DFT results

We ran ωB97X-D3(BJ) on gaseous TiCpBr⁻ (quartet, anion of: bromo(cyclopentadienyl)titanium) (remark: a ground state's spin is unsure) and found that its Hirshfeld charge of the titanium atom is -0.04 e, its cyclopentadienyl Hirshfeld charge q(Cp) is -0.52 e, its Hirshfeld charge of the bromine atom is -0.44 e, its spin population (Hirshfeld) of the titanium atom is 2.47, its Cp spin population (Hirshfeld) is 0.48 and its spin population (Hirshfeld) of the bromine atom is 0.05.

When the band of the Ge-H stretch of GeH2 bonded to two Si (the higher in wavenumber of 2 such; one mode per cell) at the reacting site before the step Cl* + H* → HCl(g) (with one atom from each of two neighbouring top atoms that aren't dimerised (SiH-Cl and GeH-H); each site atom also has an outer H) on Si(001)-(2×1) slab with the remaining surface sites passivated by hydrogen (cell area 2.4 nm²) is calculated with r2SCAN+rVV10 (remark: not checked against measurements; this method's intensities are noisy on Si and Ge, and weak ones by twofold or more), the per-cell infrared absorption intensity for light polarized normal to the surface is 5.9 km/mol.

When an O atom (neighbours In at 2.08 Å (which has 3 O), In at 2.16 Å (5 O), In at 2.18 Å (5 O), In at 2.60 Å (6 O); 2.26 Å from the defect) at an O vacancy (charge +1; the missing O was bonded to 3 In; nearest metals In at 1.7 Å, In at 2.1 Å, In at 2.7 Å, In at 3.0 Å and In at 3.5 Å) in amorphous phase of In-Ga-Zn-O with 10:1:1 cation stoichiometry is calculated with LAK on r2SCAN geometries (remark: a learned potential made the glass; the structure isn't a minimum in HSE06; this form is never the stable one in HSE06), the s-orbital spin population in the atom's PAW sphere is 0.005 electrons and the p-electron spin moment of the atom within its PAW sphere is 0.083 electrons.

We ran r2SCAN+rVV10 with PBEsol's Born charges and ε∞ on Ruddlesden-Popper Sr$_{3}$Ti$_{2}$O$_{7}$ with 1 Al_Ti + 1 Nb_Ti in a supercell of 2 formula units (lowest arrangement found, stress-free, space group Amm2, the ideal Ruddlesden-Popper cell's axes a ≤ b, single domain at 0 K and fixed strain) (remark: this method missed its lab check) and found that its dielectric constant along b between fields of ±1 MV/cm is 53.5, its field-induced polarization along b at 1 MV/cm is 4.64 μC cm⁻² and its b-axis energy storage density (ESD) at 1 MV/cm is 2.24 J/cm³.

We ran HSE06 (partly with r2SCAN force constants) + T-matrix and Boltzmann transport on a Zr dopant on a Si site in 4H-carborundum (4H, Si(k) site, neutral charge state, defect concentration 1×10²⁰ cm⁻³, directionally averaged) (remark: the same calculation in r2SCAN missed its lab check; from a small supercell, whose images affect the defect strongly) and found that its phonon thermal conductivity at room temperature with the defect's mass mismatch but unchanged force constants is 208 W m-1 K-1 and its lattice thermal conductivity κ$_{L}$ at room temperature including only the force-constant perturbation of the defect is 239 W m-1 K-1.

We ran optB88-vdW on rev-vdW-DF2 geometries on an ordered monolayer of the alcohol C12H26O (R-OH → RO* + H*, R = dodecyl, H* on a surface anion) on bare anatase TiO2(101) (5.17 molecules per nm², 2 per cell) (remark: this kind of calculation missed its lab check; such changes were mostly too negative; protons moved, so the layer isn't quite the equation's product) and found that its vacuum level shift ΔE$_{vac}$ on coating, excluding band bending is -1.82 eV.

We ran DD-PBE0 on the F-for-O substitution in amorphous Ga-Zn oxide with 1 Ga to every 2 Zn (parent site O, CN = 3: Ga (1.82 Å), Zn (1.92 Å), Zn (1.99 Å)) (remark: a learned potential made the glass; not checked against measurements; one site in one model; includes a lasting rearrangement of the glass) and found that its trap depth E$_{c}$ − E$_{t}$ (+/−) is -0.17 eV.

When SiH$_{2}$I$_{2}$(ads) → SiHI$_{2}$(ads) + H(ads) on Si-terminated CoSi$_{2}$(111) is calculated with harmonic transition-state theory on RPBE//rev-vdW-DF2 (remark: the saddle is mainly another motion than the bond's breaking; the reactant is unbound in this method, so this means little), the 200 °C forward rate constant, log10(k/s⁻¹) is 9.9, the 300 °C forward rate constant, log10(k/s⁻¹) is 10.3 and the 400 °C forward rate constant, log10(k/s⁻¹) is 10.6.